- low-density amorphous InGaZnO4 (5.24 g/cm³), Zn atom (neighbours O at 1.92, 1.95, 1.95 and 2.20 Å; nearest metal Zn at 2.83 Å), defect-free, quenched sample 8: HSE06 ΔSCF on r2SCAN geometries (remark: not checked against measurements; a learned potential made the glass) Zn 2p core-level shift (CLS) from the mean Zn binding energy in the pristine film -0.13 eV
- B4 ZnO, oxygen interstitial (O(i)), charge 0, atom: Zn with 4 O at 1.93 to 1.97 Å, 1.9 Å from the defect: PBEsol ΔSCF on r2SCAN geometries (remark: such values missed their lab check, which had only other elements) Zn 2p core-level binding energy shift from the defect-free crystal 0.04 eV
- amorphous In-Ga-Zn oxide (In:Ga:Zn = 1:1:4), Zn atom (with a share of the trapped electrons; neighbours O at 2.04, 2.07 and 2.11 Å; nearest metal Zn at 2.67 Å; 1.57 Å from the defect) at an O vacancy holding one H (charge -1; as H on metal; the missing O was bonded to 1 Ga and 2 Zn; nearest metals Zn at 1.6 Å, Zn at 1.7 Å, Zn at 2.1 Å, Zn at 2.2 Å and Zn at 3.3 Å): LAK ΔSCF on r2SCAN geometries (remark: not checked against measurements; a learned potential made the glass; it may ionize in a larger cell; metals trap two of the electrons, and in HSE06 such forms are almost never as stable as charge +1; includes a lasting rearrangement of the glass; without the cell's charged background, about 0.2 eV higher per unit of positive charge) Zn 2p core-level shift (CLS) from the mean Zn binding energy in the pristine film -0.03 eV
- amorphous Al2O3 film on amorphous InGaZn4O7, Zn atom (bonded to 3 O at 1.97 to 2.09 Å and 1 C at 2.04 Å; bonded to the added C; 3.8 Å into the amorphous InGaZn4O7 from the interface) at C on O's site with added H (charge 0; spin moment 1 μB; 1.4 Å into the amorphous InGaZn4O7 from the interface) in a stack: PBEsol ΔSCF on HSE06 geometries (remark: atoms' shifts narrowly missed their lab check; one small model of the interface; the mean of any spin-split line; includes a wider rearrangement of the stack; a lower structure may be missing) ΔE_B(Zn 2p) relative to the same atom in the defect-free system 0.08 eV
- amorphous In-Ga-Zn oxide (In:Ga:Zn = 4:1:1), Zn atom (with a share of the trapped electrons; neighbours O at 1.88 and 1.94 Å; nearest metal In at 2.60 Å; 4.47 Å from the defect) at interstitial H (charge -1; as a hydroxyl; nearest metals Zn at 2.5 Å, In at 2.8 Å, In at 2.8 Å, Ga at 3.0 Å and Ga at 3.1 Å): HSE06 ΔSCF on r2SCAN geometries (remark: not checked against measurements; a learned potential made the glass; it may ionize in a larger cell; metals trap two of the electrons, and in HSE06 such forms are almost never as stable as charge +1; without the cell's charged background, about 0.2 eV higher per unit of positive charge) Zn 2p core-level shift (CLS) from the mean Zn binding energy in the pristine film -0.11 eV
- amorphous In-Zn-O with In:Zn = 1:3, Zn atom (neighbours O at 1.96, 1.98, 2.02 and 2.03 Å; nearest metal Zn at 2.67 Å; 3.21 Å from the defect) at interstitial H (charge +1; as a hydroxyl; nearest metals Zn at 2.5 Å, Zn at 2.5 Å, Zn at 2.6 Å, Zn at 2.6 Å and Zn at 2.6 Å): LAK ΔSCF on r2SCAN geometries (remark: not checked against measurements; a learned potential made the glass; includes a lasting rearrangement of the glass; without the cell's charged background, about 0.2 eV higher per unit of positive charge) Zn 2p core-level shift (CLS) from the mean Zn binding energy in the pristine film -0.12 eV
- amorphous In-Zn oxide (In:Zn = 1:2), nearest metal to an H on metal at an O vacancy holding two H (charge 0): HSE06 ΔSCF on r2SCAN geometries (remark: not checked against measurements; a learned potential made the glass) Zn 2p BE shift vs. the defect-free film's Zn mean (average of 4 Zn sites) 0.03 eV, minimum Zn 2p core-level shift (CLS) across 4 Zn sites, referenced to the mean Zn binding energy in the defect-free film -0.29 eV, Zn 2p core-level binding energy shift relative to the Zn average in the defect-free film (maximum over 4 sites where the atom is Zn) 0.31 eV, intersite spread in the chemical shift of the Zn 2p photoelectron binding energy (1σ, restricted to the 4 sites where that atom is Zn) 0.25 eV
- amorphous In-Ga-Zn oxide (In:Ga:Zn = 3:1:1), Zn atom (neighbours O at 1.89, 1.91 and 1.97 Å; nearest metal In at 2.92 Å; 2.59 Å from the defect) at an O vacancy (charge +2; the missing O was bonded to 1 In and 3 Zn; nearest metals Zn at 2.2 Å, Zn at 2.6 Å, In at 2.7 Å, Zn at 2.7 Å and Zn at 3.3 Å): HSE06 ΔSCF on r2SCAN geometries (remark: not checked against measurements; a learned potential made the glass; without the cell's charged background, about 0.2 eV higher per unit of positive charge) Zn 2p core-level shift (CLS) from the mean Zn binding energy in the pristine film 1.05 eV